Formula; System; Theory; Remark; ¹⁷O NMR quadrupolar coupling parameter C_Q [MHz]
low-density non-crystalline InGaZnO4 (mass density 5.24 g/cm³); "O atom (bonded to 3 In; 3.08 Å from the defect) at interstitial H (charge -1; as H on metal; nearest metals In at 1.8 Å, Zn at 2.0 Å, Zn at 2.4 Å, Zn at 2.5 Å and In at 3.2 Å)"; LAK on r2SCAN geometries; "such values missed their lab check; a learned potential made the glass; usually not the lowest form at this charge"; 4.75